Simulation summary

At the PBEsol level, vacancy-mediated calcium diffusion on the zinc sublattice in ZnO (path: the lowest for long-range travel within one plane, charge -2) (remark: a rival form or path lies close; not checked against measurements) shows an activation volume for migration (positive when the barrier increases with pressure) of 1.1 Å³, a slope of migration energy vs. tensile biaxial strain in the (001) plane of 108 meV/%, a min. dE_m/dε over orientations (uniaxial stress ∥ [100], tensile ε > 0) of 23 meV/% and a maximum strain derivative of the migration barrier over orientations, uniaxial stress along [100] (tensile strain positive) of 38 meV/%.
According to HSE06, O-deficient t-HfO2 (P42/nmc) with 1.56% of O sites vacant and uncompensated (Hf32O63 periodic cell, no epitaxial constraint, relaxed lattice) (remark: the same calculation in r2SCAN+rVV10 missed its lab check; functionals disagree widely) has a mean static relative permittivity at constant strain of 77.5, a lowest principal static κ at fixed strain of 17.2, an intermediate principal static dielectric constant (strain-clamped) of 105.8 and a largest principal static dielectric constant at fixed strain of 109.6.